formula & space group & theory & result & measured \\
\hline
molybdenum digermanide (MoGe$_{2}$) & P4/nmm & r2SCAN & mass per unit volume 8.42 g/cc; cohesive energy 4.54 eV per atom; electronic DOS g(E$_{F}$) 0.126 per eV per atom & MoGe2 (β, MoSi2 type, I4/mmm): density 8.91 g/cm³ (calculated from X-ray cell) \\
Ni16CoSi7O32 & P1 & r2SCAN+U & shear modulus μ 80 GPa; Young's modulus 205 GPa & - \\
AlNZr$_{2}$ & P6$_{3}$/mmc & phonons alone in r2SCAN, at 300 K & electron mean free path λ at 300 K (r2SCAN) 7.1 nm & - \\
CuMnS$_{2}$ (110) surface & Pna2$_{1}$ & r2SCAN & specific surface energy 0.5 J/m2 & - \\
Sb$_{8}$ScSe$_{8}$Ta$_{40}$ & P4/mmm & r2SCAN & ΔE$_{f}$ -0.3 eV per atom & - \\
BInNNbO$_{3}$ & P3 & r2SCAN & shear modulus μ 22 GPa; Young's modulus 56 GPa & - \\
AgIrO$_{3}$ & F$\bar{4}$3m & r2SCAN & cell volume per atom 13 A^3/atom & - \\
BeSe$_{2}$Zn & Pm & r2SCAN & calculated energy band gap 3.0 eV & - \\